Simulation summary

Compound  Symmetry  Functional  Result
Ga2YLa  P4/mmm, #123  DFT (PBEsol)  elastic-constant Debye temperature TD 264.1 K
Ni3RhCa2Sb4  C222, #21  rev-vdW-DF2  D(E) averaged from about 0.4 eV below to about 0.4 eV above EF 0.609 states/eV per atom